Simulation summary

| Crystal | Symmetry | Functional | C33 [GPa] | C44 [GPa] | VRH Poisson's ratio | Isotropic aggregate VP [km s⁻¹] | Transverse wave speed cT in a polycrystalline solid [km s⁻¹] | Debye temperature from elastic constants [K] |
|---|---|---|---|---|---|---|---|---|
| AlZn2LiSe4 | I-4, #82 | HSE12+SOC | 75.75 | 32.98 | 0.295 | 4.461 | 2.406 | 281.7 |